Computed values

crystal; space group; functional; mean free path of electrons at 300 K in r2SCAN [nm]
HfMoB2; Amm2; phonons alone in r²SCAN, at 300 K; 25.1
Ti2SiAsTe2; P-4m2; phonons alone in r²SCAN, at 300 K; 12.6
LaNiAsH; P4/nmm; phonons alone in r²SCAN, at 300 K; 2.1
ThCr2Si2-type Ru2BaAs2; -; phonons alone in r²SCAN, at 300 K; 9.9
AlB2-type Ga2Ba; P6/mmm; phonons alone in r²SCAN, at 300 K; 3.8
PbPd4Li3; I4/mmm; phonons alone in r²SCAN, at 300 K; 19.1
SnHf2B2; P63/mmc; phonons alone in r²SCAN, at 300 K; 21.2
RuLi4H5; I4/m; phonons alone in r²SCAN, at 300 K; 15.4
SnZnK7Rb; P3m1; phonons alone in r²SCAN, at 300 K; 47.2
ordered Sr0.5Ca0.5Pd2; F-43m; phonons alone in r²SCAN, at 300 K; 12.9
Ga4NiY; Cmcm; phonons alone in r²SCAN, at 300 K; 8.0
delta-AuSn; P63/mmc; phonons alone in r²SCAN, at 300 K; 9.7
Pd3Ti; I4/mmm; phonons alone in r²SCAN, at 300 K; 21.0
FeSi-type TcSi; -; phonons alone in r²SCAN, at 300 K; 2.4
Al2Pd5Pr; I4/mmm; phonons alone in r²SCAN, at 300 K; 21.0
NiTe; R-3m; phonons alone in r²SCAN, at 300 K; 5.4